DFT results

ZnSiBi2 (R3m), (11-20) surface, 6.8 Å film by DFT-PBE => surface energy 0.21 J/m2